tetragonal Pt2OS (#115) by HSEsol -> cell volume per atom 15.0 Å³ per atom
hexagonal strontium oxyorthosilicate (#186) by r2SCAN -> magnetic moment per atom 0.00 μB per atom
SrPd5 (P6/mmm), neutral Pd vacancy by r2SCAN with the RPA's correction -> RPA-corrected E_f(V_Pd) 1.01 eV
tetragonal Ta4S(0 0 1) (#129) by r2SCAN+rVV10 -> WF 4.01 eV
tetragonal B5AsP4 (#82) by r2SCAN+rVV10 -> modulus of rigidity (G) 166 GPa, tensile modulus 374 GPa
Er3Zn4Si4 (Fmm2) by r2SCAN -> ρ 7.10 g/cm³, decomposition energy ΔE_d (compound minus competing phases) 61 meV/atom, DOS(E_F) 0.28 per eV per atom
CdGeN2 (I-42d) by HSEsol -> calculated smallest valence-to-conduction band separation at the same k-point 2.12 eV, ρ 6.97 g/cm³, decomposition energy ΔE_d (compound minus competing phases) 40 meV/atom
cubic Cu3Ru4O12 (#204) by r2SCAN+U -> calculated E_gap 0.00 eV
tetragonal CdBeSe2 (#122) by HSE06 -> calculated E_gap 2.81 eV
chalcopyrite MgSnAs2 by r2SCAN -> heat of formation -0.41 eV per atom
Cr3RuO6 (C2) by r2SCAN -> cell volume per atom 9.8 Å³ per atom
rhombohedral Ag4Cd2Al3 (#160) by r2SCAN -> ρ 7.81 g/cm³, decomposition energy ΔE_d (compound minus competing phases) 27 meV/atom, cohesive energy 2.73 eV per atom, DOS(E_F) 0.19 per eV per atom